Zn4In2AsPN8 (space group No. 6) by LDA (remark: doubtful: it includes the strain energy of another functional's geometry) => formation energy referenced to the Pmn21 phases of Zn2InPN4 and Zn2InAsN4 4.283 meV per atom